Formula, Symmetry, Case, Theory, Electron work function [eV]
Mg2PdZnGe2, P-4m2, (111) surface, r2SCAN, 4.3
germanium arsenide (100), "Pnnm, no. 58", -, r2SCAN, 4.9